Crystal & System & Method & Remark & Infrared band strength per cell for out-of-plane polarisation [km/mol] \\
\hline
otherwise hydrogen-saturated 2×1 silicon (001) surface & band of the bend of H bonded to Ge and Si (mixed with the bend of GeH bonded to two Si; the lower in wavenumber of 2 such; one mode per cell) at the reacting site after the step Cl* + H* → HCl(g) (with both atoms from the first of two neighbouring top atoms that aren't dimerised (SiH-Cl and GeH-H); each site atom also has an outer H), supercell cross-section 2.4 nm² & r2SCAN+rVV10 & not checked against measurements; this method's intensities are noisy on Si and Ge, and weak ones by twofold or more; the product may have lower forms & 0.3 \\